Computed values

CsKSeF6 (P312), neutral H interstitial, 27-atom cell by GGA-PBEsol => net spin magnetization integrated over the cell 1 μ_B, largest local spin magnetic moment μ_spin 0.370 μ_B
CdHg4Zn3Te8 (Cmm2), neutral Hg_i defect, supercell of 32 atoms by GGA-PBEsol (remark: doubtful) => net spin magnetization integrated over the cell 0.184 μ_B, largest local spin magnetic moment μ_spin 0.046 μ_B
SnGe2N4 (I-42d), Bi_Sn defect, 1 in every 4 substituted by GGA-PBEsol (remark: doubtful: the moment doesn't fit the electron count, so bands are partly filled on this k-mesh) => net spin magnetization integrated over the cell 0.778 μ_B, largest local spin magnetic moment μ_spin 0.121 μ_B
ζ-niobium pentoxide, Zr_Nb defect, 1 in every 8 substituted by optB86b-vdW => net spin magnetization integrated over the cell 0.999 μ_B, largest local spin magnetic moment μ_spin 0.496 μ_B
ordered In0.6Ga0.4N (Cm), neutral Vac_In defect (site 3 of 3), supercell of 30 atoms by GGA-PBEsol (remark: doubtful: the moment doesn't fit the electron count, so bands are partly filled on this k-mesh) => net spin magnetization integrated over the cell 2.75 μ_B, largest local spin magnetic moment μ_spin 0.459 μ_B
B-type Sc2O3 (C2/m), Na substituting for Sc (site 3 of 3), 1 in 12 by LAK => net spin magnetization integrated over the cell 2 μ_B, largest local spin magnetic moment μ_spin 0.609 μ_B
aluminate sodalite Cd4Al6O12Te, neutral Vac_Cd defect, supercell of 46 atoms by GGA-PBEsol => net spin magnetization integrated over the cell 0.000 μ_B, largest local spin magnetic moment μ_spin 0.514 μ_B
IrAsTe (Pmn21), neutral Ir_Te defect, supercell of 24 atoms by optB88-vdW (remark: doubtful: the moment doesn't fit the electron count, so bands are partly filled on this k-mesh) => net spin magnetization integrated over the cell 0.741 μ_B, largest local spin magnetic moment μ_spin 0.281 μ_B